Computed values

Task: estimate the hybrid DFT (HSE06) result for MgScInZn [Pmmm].
Answer: formation energy -0.33 eV atom⁻¹

Q: What does DFT-PBEsol give for HgGa4P4Te [R3m]?
A: The formation energy is -0.27 eV atom⁻¹.